- Ra2IBrF2 (P4mm, No. 99): r2SCAN shifted to the HSE06 gap with spin–orbit coupling ordinary refractive index at 589 nm 1.86, refractive index n in the crystallographic c direction at λ = 589 nm 1.85
- RbTlHgBr4 (P21/m, No. 11): HSE06 calculated bandgap 3.56 eV
- Mg2Co3Zn (R-3m, No. 166): r2SCAN mean Bader effective charge QB of Mg 1.57 e, mean Bader effective charge QB of Co -0.87 e, mean Bader effective charge QB of Zn -0.54 e
- Sr2SbO2Se2 (C2/m): r2SCAN ħω_p 2.03 eV, root-mean-square Fermi velocity 3.54 ×10⁵ m/s, ρλ 43.0 ×10⁻¹⁶ Ω m², min. plasma freq. 0.54 eV, maximum plasma frequency 3.13 eV, ρλ along the most favorable axis 18.1 ×10⁻¹⁶ Ω m²
- PuHgInSb (Pmmm, No. 47): r2SCAN+rVV10 partial DOS of Pu 6d states at EF per eV and Pu atom 0.30, partial DOS of Pu 5f states at EF per eV and Pu atom 1.81, partial DOS of Hg 5d states at EF per eV and Hg atom 0.012, partial DOS of In 5s states at EF per eV and In atom 0.030, partial DOS of In 5p states at EF per eV and In atom 0.31, partial DOS of Sb 5s states at EF per eV and Sb atom 0.019
- Mg3Pd2PtGa3 (P-62m, No. 189): r2SCAN calculated bandgap 0.00 eV
- Yb2(SeO4)3 (P21/c, No. 14): HSE06 calculated bandgap 4.95 eV
- RbAcSn2Cl8 (P-1, No. 2): r2SCAN+rVV10 volume 28.2 Å3/atom
- C13H11ClN2O2 (P21, No. 4): r2SCAN+rVV10 C–H nearest-neighbor distance 1.08 angstrom, O–N nearest-neighbor distance 1.22 angstrom, C–N nearest-neighbor distance 1.33 angstrom, distance between nearest carbon atoms 1.34 angstrom, C–Cl nearest-neighbor distance 1.76 angstrom
- CoNb2O6 (C2/m, No. 12): r2SCAN+U hole mass along the b-axis 9.2 mₑ, a-axis hole mass mh,a 23 mₑ
- Sr3YB24 (Pmmm, No. 47): r2SCAN volume 10.3 Å3/atom
- Ti3Pt2Zn (Pmma): r2SCAN Vzz(Zn) -1.64 ×10²¹ V/m², (Vxx − Vyy)/Vzz at the Zn site 0.70, magnitude of CQ(Zn) 4.83 MHz, highest Zn NQR frequency 1.34 MHz
- RbCuUTe3 (Cmcm, No. 63): r2SCAN+rVV10 me*[001] 1.6 mₑ, electron effective mass along the a axis 1.8 mₑ
- La4GePTe2 (P2/m, No. 10): r2SCAN+rVV10 single-crystal elastic constant C46 20.5 GPa
- Ba2Ag2CuZnF14 (C2/c, No. 15): r2SCAN+U magnitude of CQ(Zn) 9.01 MHz, highest Zn NQR frequency 2.60 MHz
- Ga4Sn (C2/m): r2SCAN volume 21.3 Å3/atom
- La5C2Br9 (Pnma): r2SCAN+rVV10 shifted to the HSE06 gap refractive index in the long-wavelength limit 2.26, ε_inf 5.12, refractive index at 589 nm 2.49, long-wavelength refractive-index anisotropy 0.150, birefringence at 589 nm 0.282, direct absorption edge (α = 1 μm⁻¹) 2.57 eV
- TlPdH2F8 (P-1, No. 2): r2SCAN+rVV10 average electron effective mass 1.10 mₑ
- SrAu6In4 (P-6, No. 174): r2SCAN partial DOS of Sr 4d states at EF per eV and Sr atom 0.50, partial DOS of Au 5d states at EF per eV and Au atom 0.096, partial DOS of In 5s states at EF per eV and In atom 0.11, partial DOS of In 5p states at EF per eV and In atom 0.52
- Zr2PdPtAl2 (P-6m2, No. 187): r2SCAN Vzz(Pd) 8.45 ×10²¹ V/m², (Vxx − Vyy)/Vzz at the Pd site 0.00, magnitude of CQ(Pd) 135 MHz, highest Pd NQR frequency 40.5 MHz
- RbCdPO4 (P21/m, No. 11): r2SCAN me* (2° from [100]) 0.42 mₑ, effective mass of electrons along the crystallographic b axis 0.46 mₑ, electron effective mass at 2° from c* 0.75 mₑ
- Ta3W (Cm): r2SCAN number of electrons in occupied 5d states per Ta atom 4.0, normalized first moment of the occupied Ta 5d projected density of states about EF -1.87 eV, number of electrons in occupied 5d states per W atom 5.0, normalized first moment of the occupied W 5d projected density of states about EF -2.05 eV
- Ta3Ru4Sn (Pmmm): r2SCAN number of electrons in occupied 5d states per Ta atom 3.7, normalized first moment of the occupied Ta 5d projected density of states about EF -3.59 eV, number of electrons in occupied 4d states per Ru atom 7.4, normalized first moment of the occupied Ru 4d projected density of states about EF -3.32 eV, number of electrons in occupied 5s states per Sn atom 1.2, normalized first moment of the occupied Sn 5s projected density of states about EF -9.20 eV
- Sr4PdPt3 (Pmm2, No. 25): r2SCAN imaginary dielectric function ε2 (interband only) at 3 eV 11, imaginary dielectric function ε2 (interband only) at 5 eV 5.3